First-principles data

With r2SCAN+rVV10, we obtain for a freestanding Hf0.5Zr0.5O2 membrane with (011) faces and 8 cation layers, derived from the polar oIII polymorph (Pca2_1) (polar axis c, Hf and Zr in alternate planes, with 3 × (O replaced by 2 F) on each face per 37 Å² cell) (remark: not checked against measurements) a mean F–cation distance for 2-fold cation-coordinated F inside the film of 2.15 Å and a mean Bader charge of F bound to 2 cations inside the film of -0.80 e.